[DFT (PBE)] ordered In0.5Ga0.5Sb (C222, No. 21): heat of formation = 0.0 eV atom⁻¹
[DFT (PBE)] MgCd2ZnS2O2 (Amm2, No. 38), neutral zinc self-interstitial, supercell size: 32 atoms, reference: pure elements: formation energy E_f = 1.9 eV